First-principles data

formula & functional & density [g/cm³] & mean distance to the nearest neighbour [Å] & lattice constant a [Å] & shortest distance from Ru to another atom [Å] & measured \\
\hline
fluorite RuO$_2$ & PBEsol & 8.128 & 2.067 & 4.773 & 2.067 & RuO2 (rutile, P42/mnm): density 6.97 g/cm³ \\